Simulation summary

Compound, Theory, Remark, ω_max(Γ) [cm^-1]
cordierite (Al4Mg2O18Si5), r²SCAN, without LO-TO splitting, 1200